DFT results

compound	space group	system	theory	energy relative to the unstrained cell [meV/atom]	uniaxial stress, positive in tension [GPa]
InGaN2	P3m1	+1% uniaxial strain along [11-20]	MACE-MPA-0 (machine-learned potential)	0.680	1.580